Simulation summary

Compound & Space group & Case & Method & Remark & Result \\
\hline
Zr-N scission by H$_{3}$PO$_{4}$ at an oxidized Zr nitride surface (aqueous, cluster model Zr(OH)$_{3}$-NHZr(OH)$_{3}$) & - & 3 additional explicit water molecules, 1 M etchant, pathway in which the metal first binds the incoming group & ωB97M-V/SMD//B3LYP-D4 & this method missed its lab check; the change with temperature is unreliable; rough, as its top isn't a saddle; the metal has fewer neighbors than in many solids, so may react far more easily than its film; the metal may hold too few waters; ωB97M-V's barriers on metals are below measured ones; forms with a further bridge, which can be much lower, were left out & largest free energy barrier at 80 °C measured from the reactants or any preceding minimum 62.7 kJ mol⁻¹; log10 of the Eyring rate constant per bond (s⁻¹) at 80 °C and 1 M etchant 3.6; largest free energy barrier at 160 °C measured from the reactants or any preceding minimum 63.8 kJ mol⁻¹; log10 of the Eyring rate constant per bond (s⁻¹) at 160 °C and 1 M etchant 5.3 \\
gaseous ScH2 & - & name: scandium dihydride & B2GP-PLYP-D3(BJ)//ωB97X-D3(BJ) & not checked against measurements & vertical ionization potential 6.88 eV; vertical EA 0.58 eV; adiabatic electron affinity 0.64 eV; anion VDE 0.72 eV \\
bare Mo(110) & - & reaction MoO2Cl2 → MoO2Cl* + Cl* at a full inhibitor layer of butyl(dimethylamino)dimethylsilane (bound by SiMe2(nBu)(NMe2) → SiC8H20N* + ½ H2; 2.0 per nm²), 1.54 nm² cell & rev-vdW-DF2//r²SCAN+rVV10 & not checked against measurements; the inhibitors move aside, over an unknown barrier & ΔE$_{rxn}$ (separated reactants → adsorbed products) -3.82 eV \\
2H-MoS$_{2}$ & - & As$_{i}$ center & HSE06 hybrid DFT & a lower state may be missing; a charge may not be stable; this method missed its lab check & (+2/+3) charge transition level above the VBM 0.02 eV; (+2/+3) charge transition level below the CBM 1.43 eV \\
4H-SiC & No. 186 & nearest-neighbor N$_{i}$–O$_{i}$ pair, 4H polytype, charge +2, spin 1/2, about Cs symmetry, nucleus: Si with 1 N at 1.68 Å, 1 O at 1.74 Å and 2 C at 1.77 Å, 1.68 Å from the atom with the most spin & DD-PBE0 on HSE06 geometries & - & ∫(ρ↑ − ρ↓) dV over the atom's Voronoi cell 0.002 electrons \\
wurtzite-phase GaN (0001) layer between two grounded N-terminated TiN (111) contacts & - & t$_{FE}$ = 8 cation layers, TiN (rock salt) strained to the FE, abrupt interfaces, single domain & RPBE on r²SCAN+rVV10 geometries & the same calculation in r2SCAN+rVV10 missed its lab check; the electrode is strained by up to 6.6%; an electrode reconstructed; sensitive to the k-mesh; includes any change in the interface's bonding & change in electron Schottky barrier height on polarization reversal (P away from minus toward the electrode) 0.10 eV \\
gaseous Al(SiH3)3 & - & - & PBE0-D3(BJ) & - & dipole moment 0.07 D; energy of the highest occupied molecular orbital -7.30 eV; calculated H-L gap 4.68 eV; ZPE correction to the electronic energy 190.6 kJ mol⁻¹; standard entropy S° at 298 K 437 J/(mol K); harmonic ν̃ of the most intense IR band 837 cm⁻¹ \\
the reaction RuO4(g) + 2 N2H4(g) → Ru(s) + 2 N2(g) + 4 H2O(g) & - & - & r²SCAN+rVV10//rev-vdW-DF2 & this method missed its lab check, putting depositions too far uphill & ΔE$_{elec}$ of reaction -7.31 eV; reaction free energy at 200 °C with each gas at 1 bar -9.68 eV; reaction free energy at 300 °C with each gas at 1 bar -10.13 eV; reaction free energy at 400 °C with each gas at 1 bar -10.57 eV \\